Computed values

amorphous InGaZnO4, In atom (bonded to 6 O; 3.44 Å from the defect) at interstitial H (charge +1; as a hydroxyl; nearest metals Zn at 2.5 Å, Ga at 2.5 Å, In at 2.6 Å, In at 3.4 Å and In at 3.4 Å) / r2SCAN (remark: not checked against measurements; a learned potential made the glass; without the cell's charged background, about 0.2 eV higher per unit of positive charge; with the core hole its sign may differ) / In 1s binding energy shift in the initial-state approximation, relative to the In mean in the pristine film -0.46 eV / initial-state In 1s core-level binding energy shift relative to the same atom in the defect-free structure 0.04 eV